Formula  Symmetry  Theory  Remark  Mixing energy relative to ScP and YP in the Fm-3m structure [meV atom⁻¹]
cubic yttrium scandium phosphide (Y3ScP4)  Pm-3m, No. 221  HSE06 hybrid DFT  doubtful: it includes the strain energy of another functional's geometry  37.02